- ordered Ta₀.₅Nb₀.₅W (F4̄3m, #216): r²SCAN ΔEf -0.07 eV/atom
- ordered ZrS₀.₅SeTe₀.₅ (P3m1, #156): PBE+D3(BJ) ΔEf -1.17 eV/atom
- K₂Ag₄Co₂O₅ (P2₁/c, #14): PBE+U ΔEf -0.81 eV/atom
- Mg₄CdZnO₆ (P3̄m1, #164): SevenNet-0 (machine-learned potential) ΔEf -2.19 eV/atom